atomic B on the Ru(0001) surface (1.7 B atoms/nm², most stable site) was studied in rev-vdW-DF2, where its vibrational frequency of B in the fixed host (lowest of three modes) equals 430 cm⁻¹, its vibrational frequency of B in the fixed host (middle of three modes) equals 432 cm⁻¹ and its vibrational frequency of B in the fixed host (highest of three modes) equals 571 cm⁻¹.
Within rev-vdW-DF2, B adsorbed on Cu(111) (2.0 boron atoms per square nanometre, energetically most favourable site) is found to have a vibrational frequency of B in the fixed host (lowest of three modes) of 378 cm⁻¹, a vibrational frequency of B in the fixed host (middle of three modes) of 383 cm⁻¹ and a vibrational frequency of B in the fixed host (highest of three modes) of 492 cm⁻¹.
Within rev-vdW-DF2, boron interstitial in the subsurface region of RuAl(100) (Al-terminated) (B: 1.4 at./nm², strongest-binding site ≤ 2.15 Å deep) (remark: metastable, as a structure with a displaced host atom lies lower) is found to have a vibrational frequency of B in the fixed host (lowest of three modes) of 402 cm⁻¹, a vibrational frequency of B in the fixed host (middle of three modes) of 403 cm⁻¹ and a vibrational frequency of B in the fixed host (highest of three modes) of 820 cm⁻¹.
Within rev-vdW-DF2, subsurface interstitial B under the ferromagnetic Co(0001) surface (B in its lowest-energy position at 2.15–4.3 Å depth, 2.1 atoms nm⁻²) is found to have a vibrational frequency of B in the fixed host (lowest of three modes) of 657 cm⁻¹, a vibrational frequency of B in the fixed host (middle of three modes) of 661 cm⁻¹ and a vibrational frequency of B in the fixed host (highest of three modes) of 711 cm⁻¹.
atomic boron incorporated interstitially just below the (110)-oriented Ta surface (B: 1.6 at./nm², strongest-binding site ≤ 2.15 Å deep) was studied in rev-vdW-DF2, where its vibrational frequency of B in the fixed host (lowest of three modes) equals 575 cm⁻¹, its vibrational frequency of B in the fixed host (middle of three modes) equals 578 cm⁻¹ and its vibrational frequency of B in the fixed host (highest of three modes) equals 789 cm⁻¹.
Within rev-vdW-DF2, atomic boron incorporated interstitially just below the (111)-oriented Al surface (B in its lowest-energy position at 2.15–4.3 Å depth, 2.0 atoms nm⁻²) is found to have a vibrational frequency of B in the fixed host (lowest of three modes) of 517 cm⁻¹, a vibrational frequency of B in the fixed host (middle of three modes) of 519 cm⁻¹ and a vibrational frequency of B in the fixed host (highest of three modes) of 529 cm⁻¹.
Within rev-vdW-DF2, the transition-state structure for B diffusing into Al$_{3}$Sc(111) (Al/Sc termination) (1.1 B atoms per nm², between the lowest-energy surface and subsurface (depth ≤ 2.15 Å) sites) is found to have a vibrational frequency of B in the fixed host (lower of two modes across the path) of 130 cm⁻¹ and a vibrational frequency of B in the fixed host (higher of two modes across the path) of 571 cm⁻¹.